rock-salt TiN (space group Fm-3m), (001) surface, 8.5 Å film / PW91 / DOS within ~0.2 eV of EF: 0.540 states/eV per atom
gold (space group I4/mmm), (100) facet, 11.9 Å film / RPBE / DOS within ~0.2 eV of EF: 0.299 states/eV per atom
AuNiPdSn (space group P3m1) / PBEsol / DOS within ~0.2 eV of EF: 0.505 states/eV per atom / avg. Fermi velocity vF: 4.808 10⁵ m/s
titanium(III) phosphide (space group P6_3/mmc), (11-20) facet, 3.5 Å film / LDA / DOS within ~0.2 eV of EF: 0.576 states/eV per atom
TaReS2Te2 (space group Imm2), (110) surface, 10.2 Å film / PBEsol / DOS within ~0.2 eV of EF: 0.476 states/eV per atom
Pb1 Si1 Sn2 (space group R3m), (11-20) facet, 4.5 Å film / r²SCAN (remark: doubtful) / DOS within ~0.2 eV of EF: 0.525 states/eV per atom
Pt1 Si1 V1 (space group F-43m), (110) facet, 4.1 Å film / LDA (remark: doubtful) / DOS within ~0.2 eV of EF: 0.548 states/eV per atom / DOS spin polarization near EF: 27.80 %
cementite-type Pd3P, (010) facet, 7.4 Å film / PBE / DOS within ~0.2 eV of EF: 0.377 states/eV per atom